Calculated properties

Calculations on YGeS (P4/nmm) with r2SCAN+rVV10 yield a net magnetic moment μ of 0.0 μB per atom.
With r2SCAN+rVV10, we obtain for Ba2PdHfO6 (Fm-3m) a net magnetic moment μ of 0.0 μB per atom.
Calculations on tantalum rhenium copper sulfide (Ta12Re4CuS4) (P-42m) with r2SCAN yield a net magnetic moment μ of 0.0 μB per atom.
With r2SCAN, we obtain for chalcopyrite magnesium germanium phosphide a net magnetic moment μ of 0.0 μB per atom.